β-Si3N4(0001) surface terminated with 6.0 NH2 and 6.0 NH per nm², gain peak (mostly the twist of NH2 bonded to two Si) in the infrared difference spectrum (after less before, reacting groups only, field normal to the surface, 20 cm-1 line width) of the step N-H* + MoF6 → N-MoF5* + HF, 1.5 nm² per periodic cell | r2SCAN+rVV10 (remark: not checked against measurements; other bonds also changed, which the equation doesn't show; the product may have lower forms) | infrared intensity per cell of a single line as high as the gain peak 45 km/mol
2×1 reconstruction of clean Si0.75Ge0.25(001), gain peak (mostly the Si-H stretch of SiH bonded to Ge and two Si) in the infrared difference spectrum (after less before, reacting groups only, field normal to the surface, 20 cm-1 line width) of the step Si2H6(g) → Si2H5* + H* (at the two atoms of one dimer (bare Si and bare Si)), 2.4 nm² per periodic cell | r2SCAN+rVV10 (remark: not checked against measurements; the product may have lower forms) | infrared intensity per cell of a single line as high as the gain peak 10 km/mol